Q: What does r2SCAN+rVV10 shifted to the HSE06 gap give for Cs2Li2BaBr6 [C2/m]?
A: The refractive index at long wavelengths is 1.65, the electronic permittivity is 2.72, the refractive index at 589 nm is 1.67, the birefringence at long wavelengths is 0.021, the birefringence at 589 nm is 0.023 and the Abbe number is 36.

Task: estimate the r2SCAN+rVV10 shifted to the HSE06 gap result for RaSbO2At [Cmcm].
Answer: refractive index at long wavelengths 2.13, electronic permittivity 4.52, refractive index at 589 nm 2.20, birefringence at long wavelengths 0.078, birefringence at 589 nm 0.083 and Abbe number 20

Task: estimate the r2SCAN shifted to the HSE06 gap result for BaLaF5 [P4/mmm].
Answer: refractive index at long wavelengths 1.57, electronic permittivity 2.48, refractive index at 589 nm 1.58, birefringence at long wavelengths 0.013, birefringence at 589 nm 0.013 and Abbe number 93

Q: What does r2SCAN shifted to the HSE06 gap give for K2SmTbO4 [P2/m]?
A: The refractive index at long wavelengths is 1.82, the electronic permittivity is 3.31, the refractive index at 589 nm is 1.85, the birefringence at long wavelengths is 0.082, the birefringence at 589 nm is 0.089 and the Abbe number is 39.